[PBEsol] GaPdCaGe [R3m, no. 160]: K0 = 70 GPa
[PBEsol] Hf3CaSrO8 [Cm, no. 8]: K0 = 119 GPa
[PBEsol] MoCu2Ag [P4/mmm]: K0 = 177 GPa
[PET-OMat-S (machine-learned potential)] Cd7S3SeTe3 [R3m, no. 160]: K0 = 42 GPa
[PET-OMat-S+D3(BJ) (machine-learned potential)] ZnCd2Mg3Se6 [P3m1, no. 156]: K0 = 50 GPa
[PBEsol] InZnScLu [I4/mmm, no. 139]: K0 = 76 GPa
[PBEsol] PbOsNbLi [F-43m, no. 216]: K0 = 167 GPa
[PBEsol] Ca2Sc2O5 [C2/m]: K0 = 143 GPa
[PBEsol] Ru2CaGeP [I4mm, no. 107]: K0 = 129 GPa
[LDA] SnTi3C [Pm-3m, no. 221]: K0 = 171 GPa
[PET-MAD-S 1.6 (machine-learned potential)] RbCdAs [P4/nmm]: K0 = 25 GPa
[rVV10] ordered K2S0.5Se0.5 [C2/m, no. 12]: K0 = 21 GPa
[PBEsol] PdCaO3 [Cmcm, no. 63]: K0 = 158 GPa
[PET-OMat-S (machine-learned potential)] MgTaPt2 [P4/mmm]: K0 = 153 GPa
[PBEsol] ordered Hf0.5Zr0.5SnO4 [Immm, no. 71]: K0 = 203 GPa
[PET-OMat-S (machine-learned potential)] InNi3Mg2 [R-3m, no. 166]: K0 = 100 GPa
[MACE-MPA-0 (machine-learned potential)] Pd2ZrCeSb2 [P-3m1, no. 164] (remark: not the ground state): K0 = 92 GPa
[PBEsol] RuIrMoW [Pmmm, no. 47]: K0 = 335 GPa
[BEEF-vdW] AuRb2Br [P4/mmm, no. 123]: K0 = 12 GPa
[PBEsol] TiSiC2 [P-4m2, no. 115]: K0 = 189 GPa
[PBEsol] GaHg2CuSeS3 [P1, no. 1]: K0 = 68 GPa
[HSE06] AlAuTa2 [P4/mmm, no. 123]: K0 = 188 GPa
[MACE-MPA-0 (machine-learned potential)] AuCu4Hf [F-43m, no. 216]: K0 = 152 GPa
[PET-OMat-S (machine-learned potential)] LaZrC [Pmmn]: K0 = 34 GPa